{"formula": "FePdNi4", "sg": "F-43m", "xc": "r²SCAN", "elastic stiffness constant C44 [GPa]": 97.51, "maximum atom-resolved spin moment [Bohr magnetons]": 3.407, "Hill-averaged Poisson ratio": 0.304, "aggregate compressional wave velocity V_P [km/s]": 5.799, "speed of sound (shear waves, polycrystal) [km/s]": 3.078, "Debye temperature (elastic) [K]": 450.3}
{"formula": "tetragonal Au8MnSc2Ti", "sg": "I4/mmm, #139", "xc": "PET-OMat-S (machine-learned potential)", "elastic stiffness constant C44 [GPa]": 57.33, "Hill-averaged Poisson ratio": 0.339, "aggregate compressional wave velocity V_P [km/s]": 3.697, "speed of sound (shear waves, polycrystal) [km/s]": 1.824, "Debye temperature (elastic) [K]": 233.2}
{"formula": "tetragonal AsFNa2Sr", "sg": "P4/mmm, #123", "xc": "PET-MAD-S 1.6 (machine-learned potential)", "elastic stiffness constant C44 [GPa]": 26.09, "Hill-averaged Poisson ratio": 0.191, "aggregate compressional wave velocity V_P [km/s]": 4.922, "speed of sound (shear waves, polycrystal) [km/s]": 3.043, "Debye temperature (elastic) [K]": 362.8}
{"formula": "cubic Ag2InTi", "sg": "Fm-3m, #225", "xc": "GGA-PBEsol", "elastic stiffness constant C44 [GPa]": 77.88, "orientationally averaged unscreened plasma frequency [eV]": 3.928, "(ρλ)_avg over directions [10⁻¹⁶ Ω m²]": 13.66, "Hill-averaged Poisson ratio": 0.397}
{"formula": "tetragonal CuPtTi", "sg": "P4/nmm, #129", "xc": "MACE-MPA-0 (machine-learned potential)", "elastic stiffness constant C44 [GPa]": 70.41, "Hill-averaged Poisson ratio": 0.362}
{"formula": "hexagonal GaNiY", "sg": "P-6m2, #187", "xc": "MACE-MPA-0 (machine-learned potential)", "elastic stiffness constant C44 [GPa]": 38.56, "Hill-averaged Poisson ratio": 0.349, "aggregate compressional wave velocity V_P [km/s]": 4.517, "speed of sound (shear waves, polycrystal) [km/s]": 2.174, "Debye temperature (elastic) [K]": 273.2}
{"formula": "tetragonal Au4Se5Te", "sg": "I4/m, #87", "xc": "SevenNet-l3i5 (machine-learned potential)", "elastic stiffness constant C44 [GPa]": 11.84, "Hill-averaged Poisson ratio": 0.372, "aggregate compressional wave velocity V_P [km/s]": 2.737, "speed of sound (shear waves, polycrystal) [km/s]": 1.237, "Debye temperature (elastic) [K]": 145.7}
{"formula": "rhombohedral Br6PdPt", "sg": "R-3, #148", "xc": "PET-OMat-S (machine-learned potential)", "elastic stiffness constant C44 [GPa]": 6.71, "Hill-averaged Poisson ratio": 0.360, "aggregate compressional wave velocity V_P [km/s]": 2.358, "speed of sound (shear waves, polycrystal) [km/s]": 1.103, "Debye temperature (elastic) [K]": 123.1}
{"formula": "hexagonal PbTi2", "sg": "P63/mmc, #194", "xc": "GGA-PBEsol", "elastic stiffness constant C44 [GPa]": 44.12, "Hill-averaged Poisson ratio": 0.303, "aggregate compressional wave velocity V_P [km/s]": 4.529, "speed of sound (shear waves, polycrystal) [km/s]": 2.408, "Debye temperature (elastic) [K]": 302.8}
{"formula": "tetragonal FGaO4W", "sg": "P4/nmm, #129", "xc": "PET-OMat-S (machine-learned potential)", "elastic stiffness constant C44 [GPa]": 44.69, "highest phonon frequency at q = 0 for the cell used in the calculation [cm^-1]": 962.8, "Hill-averaged Poisson ratio": 0.268, "aggregate compressional wave velocity V_P [km/s]": 4.845, "speed of sound (shear waves, polycrystal) [km/s]": 2.727, "Debye temperature (elastic) [K]": 375.7}
{"formula": "ScMn5", "sg": "F-43m", "xc": "GGA-PBEsol", "remark": "not the ground state", "elastic stiffness constant C44 [GPa]": 60.93, "maximum atom-resolved spin moment [Bohr magnetons]": 2.803, "Hill-averaged Poisson ratio": 0.378, "aggregate compressional wave velocity V_P [km/s]": 5.995, "speed of sound (shear waves, polycrystal) [km/s]": 2.653, "Debye temperature (elastic) [K]": 386.6}
{"formula": "tetragonal AlMoPt6", "sg": "P4/mmm, #123", "xc": "EAM (force field)", "elastic stiffness constant C44 [GPa]": 72.22, "Hill-averaged Poisson ratio": 0.394, "aggregate compressional wave velocity V_P [km/s]": 4.169, "speed of sound (shear waves, polycrystal) [km/s]": 1.745, "Debye temperature (elastic) [K]": 237.4}